r2SCAN meta-GGA predicts that TmCoSi$_2$ [#63] has an elongation of the equilibrium crystal shape of 1.16, a flatness of the equilibrium crystal shape of 1.009, a Wulff area ratio A$_{hkl}$/A$_{total}$ for the dominant form of 36 %, an average surface energy of the equilibrium crystal shape of 1.65 J/m^2, a formation energy of a 5 nm nanoparticle of -0.548 eV/atom and a sphericity of the Wulff shape of 0.96.